Simulation summary

Calculations on P on In's site next to a vacancy of In in zinc-blende InP (F-43m) (charge 0, spin 1/2, about Cs symmetry, nucleus: P with 4 P at 2.18 to 2.27 Å, part of the defect, 6.6 Å from the atom with the most spin) with HSE06 hybrid DFT (remark: a lower, rearranged state exists; the isotropic part lacks core polarization) yield a ³¹P A-tensor principal component of least magnitude of -1.93 MHz, a ³¹P principal hyperfine coupling constant (intermediate in magnitude) of -2.86 MHz and a largest-magnitude eigenvalue of A(³¹P) of -2.91 MHz.
Calculations on a pair made of a S dopant on a P site and a S dopant on a P site in gallium phosphide (charge +1, spin 1/2, about C2v symmetry, nucleus: P with 4 Ga at 2.32 to 2.36 Å, 6.0 Å from the atom with the most spin, mean of 2 alike) with HSE06 hybrid DFT (remark: this charge is never the stable one; the isotropic part lacks core polarization) yield a ³¹P A-tensor principal component of least magnitude of 54.9 MHz, a ³¹P principal hyperfine coupling constant (intermediate in magnitude) of 57.1 MHz and a largest-magnitude eigenvalue of A(³¹P) of 64.9 MHz.